clean Ru(0001), surface Ru atom (bonded to 9 Ru, and to N and Ta of the adsorbate; 0.2 Å above the adsorbate-free surface's top heavy atom; one of 3 alike) beside the adsorbed product of the step Ta(NMe2)5 → Ta(NMe2)4* + NMe2*, coverage = 0.99/nm2
functional: RPBE ΔSCF on r2SCAN+rVV10 geometries
remark: its lab check passed, but had no case like this; the product may have lower forms
binding energy of the Ru 3d5/2 photoemission line (zero at the Fermi level, calibrated using one measured line): 279.82 eV
Ru 3d5/2 binding energy shift relative to the substrate peak: -0.17 eV